First-principles data

Crystal  Symmetry  Method  Remark  net spin moment [Bohr magnetons per atom]
TiNb₄Mo₃Te  P4/nmm  rev-vdW-DF2  -  0.00
MoRe₂B  Cmcm  DFT (r2SCAN)  -  0.00
CuHgBeInTe₄  I4̄  hybrid DFT (HSE06)  -  0.00
V₃Tc₂Al  Cmmm  DFT (r2SCAN)  the magnetic order is undecided  0.27
CaLaPd₆B  F4̄3m  DFT (r2SCAN)  -  0.00
Pb7HTe7  P1  r2SCAN+rVV10  -  0.00
Ti₆NbV₇S₂₆  P3̄  DFT (r2SCAN)  the magnetic order is undecided  0.28
Mn₅Si₃B  P6̄2m  DFT (r2SCAN)  -  1.39